* the reaction Ru(Me-amd)(CO)2* → Ru(Me-amd)(CO)* + CO* on Ru(0001), Me-amd: N,N'-dimethylacetamidinate: rev-vdW-DF2 (remark: this method missed its lab check) energy barrier for the surface reaction from the adsorbed initial state 0.51 eV
* bond-breaking step MoOCl₄* → MoCl₄* + oxygen adatom on molybdenum (110) with a preadsorbed CH₃ density of 7.1 nm⁻², slab cell with a surface area of 1.12 nm²: r²SCAN+rVV10//rev-vdW-DF2 (remark: the same calculation in rev-vdW-DF2 missed its lab check on clean surfaces' barriers; the layer rearranges into a higher form than its reference, and a lower one may exist; the barrier may be too high, as the path starts above the reactants' lowest state) energy barrier for the surface reaction from the adsorbed initial state 0.83 eV